Computed values

crystal & space group & system & method & atomic volume [Å3/atom] \\
\hline
Mg$_{4}$RhAg & P4/mmm & external pressure of 4.5 GPa & LAK & 17.3 \\